Computed values

Within HSE, Ag on Hf's site in monoclinic HfO2 [P21/c] (charge 0, spin 1/2, about C1 symmetry, nucleus: Ag with 4 O at 1.94 to 2.01 Å, part of the defect, 3.0 Å from the atom with the most spin) (remark: transition-metal guests' couplings missed their lab check) is found to have a smallest-magnitude principal value of the ¹⁰⁷Ag hyperfine tensor of 1.52 MHz, an intermediate-magnitude principal value of the ¹⁰⁷Ag hyperfine tensor of 2.76 MHz, a principal ¹⁰⁷Ag hyperfine coupling constant of largest magnitude of 3.14 MHz and a core-polarization part of the isotropic ¹⁰⁷Ag hyperfine coupling of 0.21 MHz.
Ag on Zn's site next to N on O's site in wurtzite ZnO [P63mc] (charge +2, spin 1, about Cs symmetry, nucleus: Ag with 1 N at 2.13 Å and 2 O at 2.25 Å, part of the defect, 2.13 Å from the atom with the most spin) was studied in HSE (remark: transition-metal guests' couplings missed their lab check; the orbital term is left out, and may be large), where its smallest-magnitude principal value of the ¹⁰⁷Ag hyperfine tensor equals -43.1 MHz, its intermediate-magnitude principal value of the ¹⁰⁷Ag hyperfine tensor equals -47.1 MHz, its principal ¹⁰⁷Ag hyperfine coupling constant of largest magnitude equals -63.1 MHz and its core-polarization part of the isotropic ¹⁰⁷Ag hyperfine coupling equals 1.26 MHz.
Within HSE, an Ag-for-Zr substitution (Ag_Zr) in baddeleyite (ZrO2) (charge -2, spin 1/2, about C1 symmetry, nucleus: Ag with 4 O at 2.07 to 2.21 Å, part of the defect and with the most spin) (remark: transition-metal guests' couplings missed their lab check; the orbital term is left out, and may be large) is found to have a smallest-magnitude principal value of the ¹⁰⁷Ag hyperfine tensor of 77.2 MHz, an intermediate-magnitude principal value of the ¹⁰⁷Ag hyperfine tensor of 98.0 MHz, a principal ¹⁰⁷Ag hyperfine coupling constant of largest magnitude of 194 MHz and a core-polarization part of the isotropic ¹⁰⁷Ag hyperfine coupling of 21.5 MHz.